Li4MgGe2S7 [Cc] was studied in DFT-r2SCAN, where its atomic volume equals 21 Å3/atom.

Within DFT-r2SCAN, YPa2O6 [Immm] is found to have a N(EF) including spin-orbit coupling of 0.63 per eV per atom.

hexagonal Laves phase YOs2 was studied in DFT-r2SCAN, where its unscreened intraband plasma energy equals 4.01 eV, its minimum unscreened plasma energy over polarizations equals 3.78 eV, its −ε′/ε″ (633 nm) equals 0.11, its solar absorptance αs (opaque) equals 37 %, its visible light transmission (VLT) through a 10 nm film equals 16 % and its average interband ε₂ between 800 and 2500 nm equals 49.

Within DFT-r2SCAN, Ba2YNbO6 (BYNO) [C2/m] is found to have a main component Vzz of the EFG tensor at Nb of 0.31 ×10²¹ V/m², a ηQ(Nb) of 0.65, a magnitude of CQ(Nb) of 2.40 MHz and a max. NQR freq. (Nb) of 0.386 MHz.